Calculated properties

| formula | space group | system | functional | average O 1s binding energy (HSE06, core hole) [eV] |
|---|---|---|---|---|
| Sn3W2O9 | P21/c | element: O | HSE06, with a core hole and no reference | 528.63 |